Calculations on EuIn2P2 [P6_3/mmc] with r2SCAN+rVV10 yield a bulk modulus of 61 GPa.
Calculations on BaAu2ZnGa [I-4m2] with r2SCAN yield a bulk modulus of 64 GPa.
With r2SCAN, we obtain for Pd3Au2Sb2 [C2/m] a bulk modulus of 120 GPa.
With r2SCAN, we obtain for NiRh5In6 [P2/m] a bulk modulus of 164 GPa.
Calculations on SbP3O9 [Cc] with r2SCAN yield a bulk modulus of 44 GPa.
Calculations on YSc2Al [Immm] with r2SCAN yield a bulk modulus of 61 GPa.
Calculations on Ce2Rh2Ga [C2/c] with r2SCAN yield a bulk modulus of 86 GPa.
With r2SCAN, we obtain for Hf3Ta2Ge3 [P6_3/mcm] a bulk modulus of 163 GPa.
With r2SCAN, we obtain for MgFe4Rh5 [P4/mmm] a bulk modulus of 187 GPa.
With r2SCAN, we obtain for BaSrAg2S2F2 [P4mm] a bulk modulus of 61 GPa.
With r2SCAN, we obtain for La8PtZn2 [C2/m] a bulk modulus of 38 GPa.
With r2SCAN, we obtain for SrNi2In [P6_3/mmc] a bulk modulus of 63 GPa.
Calculations on Hf4BiSbAs2 [P-6m2] with r2SCAN yield a bulk modulus of 117 GPa.
Calculations on Hf3ZrBi2As2 [P3m1] with r2SCAN yield a bulk modulus of 111 GPa.
With r2SCAN, we obtain for Sr2AgAu3 [Cm] a bulk modulus of 57 GPa.
With r2SCAN, we obtain for Ir5Zn [P4/mmm] a bulk modulus of 303 GPa.